DFT results

Compound	System	Theory	Remark	0/-1 trap level above the Si0.5Ge0.5 valence band edge [eV]
interstitial H near the interface of SiO2 on Si0.5Ge0.5(001) strained to Si	interface 1, 8.6 Å into the Si0.5Ge0.5, charge-dependent bonding: 1 Ge + 1 Si (q = +1), 1 Si (q = -1)	r²SCAN	one site in one model; one charge is only metastable; includes a wider rearrangement of the stack; the same calculation in HSE06 missed its lab check	-0.17